[r2SCAN] intermetallic DyV6Sn6 (space group P6/mmm): Vzz(V) = -5.91 ×10²¹ V/m², asymmetry parameter of the electric field gradient at V = 0.96, V quadrupolar coupling magnitude = 7.43 MHz, highest V NQR frequency = 1.44 MHz
[r2SCAN] magnesium palladium arsenide MgPd7As2 (space group I4/mmm): Vzz(Mg) = -0.09 ×10²¹ V/m², asymmetry parameter of the electric field gradient at Mg = 0.00, Mg quadrupolar coupling magnitude = 0.428 MHz, highest Mg NQR frequency = 0.128 MHz, Vzz(As) = -1.81 ×10²¹ V/m², asymmetry parameter of the electric field gradient at As = 0.00